Calculated properties

When δ1-MoN (+2% uniaxial deformation along [1-100], cell otherwise fixed) is calculated with PET-MAD-S 1.6 (machine-learned potential), the energy relative to the unstrained cell is 5.184 meV/atom and the uniaxial stress, positive in tension is 8.090 GPa.

When ε-InSe (P-6m2, no. 187) (biaxial ε_∥ = -1.5%, (0001) plane) is calculated with PBE+D3(BJ), the energy relative to the unstrained cell is 3.749 meV/atom and the mean in-plane stress, positive in tension is -1.228 GPa.

We ran LDA on CdZnSn2O6 (R3, no. 146) (biaxial ε_∥ = -0.75%, (10-10) plane) and found that its energy relative to the unstrained cell is 1.119 meV/atom and its mean in-plane stress, positive in tension is -1.732 GPa.

We ran LDA on GeBi2Sb2Se7 (P3m1, no. 156) (+1% biaxial strain parallel to (0001), zero out-of-plane strain) and found that its energy relative to the unstrained cell is 2.037 meV/atom and its mean in-plane stress, positive in tension is 1.264 GPa.